Simulation summary

Formula & Symmetry & Case & Theory & Remark & Result \\
\hline
As2 Cu1 Ga1 K2 & Ibam & - & r2SCAN+rVV10 & - & modulus of rigidity 14 GPa; Young's modulus E 37 GPa \\
WMoS4 & Pmma & - & r2SCAN+rVV10 & - & formation enthalpy -0.96 eV atom⁻¹ \\
Sc5HfN4 & C2/m & (11-2) surface & r2SCAN & - & γ_surf 1.36 J m-2 \\
N2 Si1 Sr1 & P21/c & (100) facet & r2SCAN & - & r2SCAN Ead(N2) -0.16 eV; r2SCAN Ead(NH3) -0.65 eV; E_ads(N2) − E_ads(NH3) (r2SCAN) 0.48 eV \\
B3 Fe1 & P-6m2 & - & r2SCAN & - & largest atomic magnetic moment 1.58 μB; net magnetization 0.58 T; abs((N_↑ − N_↓)/(N_↑ + N_↓)) at EF 36 %; energy change from FM to the most stable non-FM ordering 22 meV per magnetic atom \\
Cs1 K2 Sc9 Te12 & C2/m & - & r2SCAN+rVV10 & - & volume 29.4 Å^3/atom \\
Sc6AgPb & P-6m2 & - & r2SCAN & - & formation enthalpy -0.22 eV atom⁻¹ \\
Co1 Ge2 O6 & P42/mnm & element: O & r2SCAN+U & - & surface oxygen vacancy formation energy 0.01 eV \\
Ge1 Ru9 Sb8 Zn6 & Fm-3m & (311) facet & r2SCAN+rVV10 & - & γ_surf 1.82 J m-2 \\
Al2 O4 V1 & P4122 & - & r2SCAN+U & - & largest atomic magnetic moment 2.13 μB; net magnetization 0.00 T; energy change from FM to the most stable non-FM ordering -238 meV per magnetic atom \\
Be3 Cl3 P1 S2 Si1 & I212121 & - & r2SCAN+rVV10 & - & modulus of rigidity 35 GPa; Young's modulus E 84 GPa \\
N2 Sm1 U1 & R-3m & - & r2SCAN & 4f moments left out & largest atomic magnetic moment 1.59 μB; net magnetization 0.00 T; abs((N_↑ − N_↓)/(N_↑ + N_↓)) at EF 0.00 %; energy change from FM to the most stable non-FM ordering -38 meV per magnetic atom \\